First-principles data

PBEsol predicts that cubic MgZrIrAl (No. 216) has a me* of 1.21 m₀.